{"formula": "MgZn7O8", "sg": "P3m1", "xc": "r2SCAN", "isochoric specific heat capacity (298 K) [J/(g K)]": 0.517}
{"formula": "GaBiSrO4", "sg": "Cmcm, No. 63", "case": "holes", "xc": "HSE06 with spin–orbit coupling", "maximum power factor per unit relaxation time (PF/τ) at room temperature [×10¹⁰ W/(m K² s)]": 32, "maximum power factor per unit relaxation time (PF/τ) at 600 K [×10¹⁰ W/(m K² s)]": 83, "maximum power factor per unit relaxation time (PF/τ) at 900 K [×10¹⁰ W/(m K² s)]": 120}
{"formula": "C6H4Cl2N2Ni", "sg": "Pnma, No. 62", "xc": "r2SCAN+rVV10 and HSE06", "frequency of the strongest IR mode [1/cm]": 235, "highest infrared intensity among the vibrational modes [km/mol]": 151, "sum of infrared (IR) band intensities [km/mol]": 1024, "highest polar LO phonon frequency [1/cm]": 3219}
{"formula": "Heusler SnNi2Mg", "xc": "PBEsol with spin–orbit coupling", "ħΩ_p [eV]": 6.4, "RMS Fermi speed [×10⁶ m/s]": 0.68, "density of states at the Fermi level for both spins [per eV per atom]": 0.48, "electron–phonon coupling constant λ": 0.31, "transport e-ph coupling strength (λtr)": 0.35, "energy below which phonons contribute 50% of the transport coupling constant λtr [meV]": 13}
{"formula": "Mn2FeSbO6", "sg": "P21/c", "xc": "r2SCAN+U", "rate of change of the top mode's frequency with pressure [cm-1/GPa]": 4.8, "Grüneisen constant of the highest-frequency vibration": 1.27, "minimum phonon Gruneisen parameter with a low-frequency cutoff of 50 cm-1": 0.34, "K [GPa]": 186}
{"formula": "α-BeCl2", "sg": "Ibam, No. 72", "case": "600 K", "xc": "r2SCAN+rVV10", "upper cut-off frequency enclosing 50% of the integrated spectral thermal conductivity κ(ω) for 100 nm grains [1/cm]": 127, "upper cut-off frequency enclosing 90% of the integrated spectral thermal conductivity κ(ω) for 100 nm grains [1/cm]": 296}
{"formula": "MgP2O6", "sg": "C2/c, No. 15", "case": "300 K", "xc": "r2SCAN", "percentage ratio of third-order to harmonic forces under classical thermal sampling": 13, "% of heat-carrying phonon scattering from 4ph processes": 25, "percent of lattice heat conduction due to interband phonon tunneling": 24}
{"formula": "Sn2Zn2SbP3", "sg": "C2, No. 5", "xc": "r2SCAN+rVV10", "E_form [eV/atom]": -0.2}
{"formula": "YBaSe2F", "sg": "P4/mmm, No. 123", "xc": "r2SCAN+rVV10", "square root of the per-axis mean-square displacement (MSD) of Ba at 298 K [angstrom]": 0.145, "square root of the per-axis mean-square displacement (MSD) of Y at 298 K [angstrom]": 0.080, "square root of the per-axis mean-square displacement (MSD) of Se at 298 K [angstrom]": 0.127, "square root of the per-axis mean-square displacement (MSD) of F at 298 K [angstrom]": 0.185}
{"formula": "Mo2YCaO8", "sg": "I-4, No. 82", "xc": "r2SCAN+U and HSE06", "ion-clamped dielectric constant": 4.27, "ε0 − ε∞": 10.7, "index of refraction": 2.07, "optical anisotropy Δn": 0.011, "below-bandgap Fresnel reflectance": 0.121, "αe [Å³ per formula unit]": 18.9}
{"formula": "Ca2Ba2SbAsO", "sg": "I4mm, No. 107", "case": "600 K", "xc": "r2SCAN+rVV10", "median group velocity of heat-carrying phonons along the direction of lowest thermal conductivity [km/s]": 2.0, "median lifetime of the phonons responsible for heat conduction along the hardest heat-flow direction [ps]": 16}
{"formula": "InAs", "case": "holes", "xc": "HSE06 with spin–orbit coupling", "600 K Seebeck coefficient when doped to 1e+18 carriers per cubic centimeter [μV K⁻¹]": 299, "600 K Seebeck coefficient when doped to 1e+19 carriers per cubic centimeter [μV K⁻¹]": 345, "600 K Seebeck coefficient when doped to 1e+20 carriers per cubic centimeter [μV K⁻¹]": 174, "600 K Seebeck coefficient when doped to 1e+21 carriers per cubic centimeter [μV K⁻¹]": 73}
{"formula": "Ag2CaSrP2", "sg": "P-3m1, No. 164", "xc": "HSE06", "ion-clamped dielectric constant": 10.3, "index of refraction": 3.21, "optical anisotropy Δn": 0.475, "below-bandgap Fresnel reflectance": 0.275, "αe [Å³ per formula unit]": 23.9}
{"formula": "Bi2WO6", "sg": "Pca21", "xc": "r2SCAN", "√⟨u_a²⟩ of O at 298 K [angstrom]": 0.097, "√⟨u_b²⟩ of O at 298 K [angstrom]": 0.096, "O c-axis RMS displacement at 298 K [angstrom]": 0.094}
{"formula": "Ba2ZrTe2S2", "sg": "I4/mmm", "xc": "r2SCAN+rVV10", "remark": "without LO-TO splitting", "ω_max(Γ) [1/cm]": 318}
{"formula": "ordered Zr0.5Ti0.5N", "sg": "P4/mmm, No. 123", "case": "600 K", "xc": "r2SCAN", "remark": "metallic, and in good metals electrons carry most of the heat; by r2SCAN, their part is 29 W/(m K) at 300 K; the lattice part leaves out scattering by electrons, so may be too high", "lattice thermal conductivity (kL) [W/mK]": 10, "isotopically pure lattice thermal conductivity [W/mK]": 10, "lattice thermal conductivity at a grain size of 100 nm [W/mK]": 6.8, "lattice component of thermal diffusivity [mm²/s]": 2.8, "constant-volume volumetric heat capacity ρc_v [MJ/(m³ K)]": 3.54, "heat-capacity-weighted mean anharmonic linewidth relative to frequency (%)": 4.2}
{"formula": "Rh2Rb3Br9", "sg": "P63/mmc, No. 194", "xc": "r2SCAN+rVV10", "distance to the convex hull [meV atom⁻¹]": 0.0, "cohesive energy (E_coh) [eV/atom]": 3.17, "ρ_calc [g/cc]": 4.67}
{"formula": "BN", "sg": "P-6m2", "xc": "r2SCAN+rVV10", "maximum phonon wavenumber [1/cm]": 1622, "maximum longitudinal phonon frequency at the Gamma point [1/cm]": 1622, "mean phonon frequency [1/cm]": 841, "Debye temperature from the mean phonon frequency [K]": 1614, "width of the largest phonon bandgap [1/cm]": 18, "ZPVE [meV atom⁻¹]": 156.4, "expt.": "BN (cubic, zinc blende, F-43m): Debye temperature = 1730 K; BN (zincblende, F-43m): zone-centre LO phonon = 161.7 meV"}
{"formula": "orthorhombic W3Y2O12", "case": "electrons", "xc": "r2SCAN with spin–orbit coupling", "600 K Seebeck coefficient when doped to 1e+18 carriers per cubic centimeter [μV K⁻¹]": -679, "600 K Seebeck coefficient when doped to 1e+19 carriers per cubic centimeter [μV K⁻¹]": -481, "600 K Seebeck coefficient when doped to 1e+20 carriers per cubic centimeter [μV K⁻¹]": -283, "600 K Seebeck coefficient when doped to 1e+21 carriers per cubic centimeter [μV K⁻¹]": -95}
{"formula": "WHfMgO6", "sg": "P42nm, No. 102", "xc": "r2SCAN", "average vibrational frequency of the magnesium atoms [1/cm]": 306, "average vibrational frequency of the hafnium atoms [1/cm]": 147, "average vibrational frequency of the tungsten atoms [1/cm]": 191, "average vibrational frequency of the oxygen atoms [1/cm]": 462}
{"formula": "K2MoO2(P2O7)", "sg": "C2/c", "case": "at 300 K", "xc": "r2SCAN", "median vg of heat-carrying phonons along the κ_max direction [km/s]": 1.7, "median lifetime of heat-carrying phonons along the direction of highest thermal conductivity [ps]": 3.0}
{"formula": "PtLaSbO6", "sg": "P312, No. 149", "case": "holes", "xc": "HSE06 with spin–orbit coupling", "remark": "The holes are so heavy that they may hop rather than move in bands, which the calculation assumes", "300 K Seebeck coefficient when doped to 1e+18 carriers per cubic centimeter [μV K⁻¹]": 804, "300 K Seebeck coefficient when doped to 1e+19 carriers per cubic centimeter [μV K⁻¹]": 606, "300 K Seebeck coefficient when doped to 1e+20 carriers per cubic centimeter [μV K⁻¹]": 408, "300 K Seebeck coefficient when doped to 1e+21 carriers per cubic centimeter [μV K⁻¹]": 210}
{"formula": "NiZnSrF6", "sg": "P-31c, No. 163", "xc": "r2SCAN+U and HSE06", "static k value": 7}
{"formula": "Mg2GaSbN4", "sg": "Pmn21", "xc": "r2SCAN", "maximum longitudinal piezoelectric coefficient e33* [C/m2]": 1.22, "longitudinal piezoelectric d constant maximised over direction [pC/N]": 7.0, "max. shear d coefficient [pC/N]": 9.4, "magnitude of the hydrostatic piezoelectric strain constant [pC/N]": 0.7, "max. longitudinal piezo voltage constant g [mV m/N]": 70.4, "max. thickness-mode k² [%]": 6.4}